ωB97M-V//ωB97X-D3(BJ) gives gaseous 1,3,5-C6H3F3 (name: 1,3,5-trifluorobenzene) (remark: not checked against measurements; the ion is at best metastable) an anion vertical detachment energy of 0.48 eV. PBEsol predicts that the band of the bend of OH bonded to two Al (the highest in wavenumber of 3 such; 3 modes per cell) at the reacting site before the step O-H* + SiMe3(NMe2) → O-SiMe3* + HNMe2 on hydroxyl-terminated α-Al₂O₃(0001) (15.3 μ-OH/nm²) (cell area 1.4 nm²) (remark: such values missed their lab check in r2SCAN+rVV10) has an intensity-weighted average harmonic wavenumber of 899 1/cm. r2SCAN+rVV10//rev-vdW-DF2 gives the reaction cyclo[C(CH2CH3)CH2CH2CH2CH2CH]* → cyclo[C(CH2CH3)CH2CH2CH2CHCH]* + H* on Mo(111) (remark: not checked against measurements) a surface reaction energy ΔE, each adsorbate in its own cell of -0.50 eV. r2SCAN+rVV10 predicts that Mo-site Cu in free-standing 2H-MoTe₂ single layer (remark: a lower bound, as the guest's own compounds aren't counted; not checked against measurements) has a formation energy of the neutral defect, Mo-rich, relative to face-centred cubic Cu of 3.31 eV and a formation energy of the neutral defect, Te-rich, relative to face-centred cubic Cu of 2.65 eV. rev-vdW-DF2//r2SCAN+rVV10 predicts that W(CO)₆ adsorption on clean Ia-3 In₂O₃(111) (molecularly adsorbed at 0.56 per nm²) (remark: not checked against measurements; the gap nearly closes, so it's sensitive to the cell and method; a bond of the surface opens) has an E_slab+ads − E_slab − E_ads,free of -0.66 eV. r2SCAN-D4/SMD//B3LYP-D4 gives Si–N bond cleavage in Si(NHSiH₃)₂(OH)-NHSiH₃ (a silicon nitride cluster model) by HF₂⁻ with NH₄⁺ in aqueous solution (associative route in 1 M pre-associated etchant with 3 extra explicit solvent waters) (remark: this method missed its lab check) a ΔG of the reactant complex vs. separated reactants (25 °C) of 26.9 kJ/mol, a first transition-state free energy referenced to the reactants at infinite separation (silicon–fluorine bond formation, 25 °C) of 51.9 kJ/mol, a ΔG_IM relative to the sum of the isolated reactants (adduct intermediate, T = 25 °C) of -4.0 kJ/mol, a ΔG_TS2 relative to the free reactants (Si-N breaking, T = 25 °C) of 3.8 kJ/mol and a relative Gibbs energy of the post-reaction complex (25 °C, separated reactants as zero) of -37.6 kJ/mol. PBEsol gives the band of the O-H stretch of weakly hydrogen-bonded OH bonded to Si (one mode per cell) at the reacting site before the step O-H* + SiH2I2 → O-SiH2I* + HI on α-cristobalite SiO2(101) with 4.9 single silanols per nm² (1.6 nm² cell) (remark: not checked against measurements; rough, from few k-points) an infrared band strength per cell, summed over the two in-plane axes of 540 km/mol. r2SCAN on r2SCAN+rVV10 geometries predicts that intact adsorbed SiMe2(NMe2)2 on bare Cu(111) surface (areal coverage of 1.14 per square nanometer) has a Φ (with adsorbate) of 2.98 eV. r2SCAN predicts that interstitial F in zinc-blende SiGe (space group F-43m) (an ordered alloy, net spin 0 μB at charge +1 and 1 μB at charge 0) (remark: the same atoms are lower as another defect; one charge is never the lowest (negative U); from an extrapolated curve; such values missed their lab check) has a reorganization energy in charge state 0, from the optimized geometry of charge state +1 of 0.16 eV and a HR factor, q = 0, starting at the q = +1 geometry of 12. PBEsol ΔSCF on r2SCAN+rVV10 geometries gives a surface Zn atom (bonded to 3 O, and to O of the adsorbate; 0.7 Å below the adsorbate-free surface's top heavy atom; one of 3 alike) beside reacted Si(OEt)4 (split into C6H15O3Si (on O and Zn) and C2H5O (on Zn)) on clean amorphous InGaZnO₄ (areal coverage of 0.86 per square nanometer) (remark: its lab check passed, but had no case like this; one small patch, and a learned potential made the glass; other products may be lower) a ΔBE(Zn 2p3/2) vs. the substrate peak of 0.48 eV. PBE0-D3(BJ)//ωB97X-D3(BJ) predicts that the gas-phase dissociative ionization e⁻ + Mo(EtCp)(CO) → Mo(CO) + EtCp⁺ + 2 e⁻ (remark: not checked against measurements; a ground state's spin is unsure) has a thermochemical threshold at 0 K of 11.80 eV. r2SCAN+rVV10 on rescaled rev-vdW-DF2 geometries gives outward diffusion of B at the ferromagnetic Co(0001) surface (B_sub → B_ads at 2.1 atoms nm⁻², minimum-energy sites, subsurface site taken within the first 2.15 Å) (remark: not checked against measurements) an overall activation energy (no ZPE) of 1.86 eV.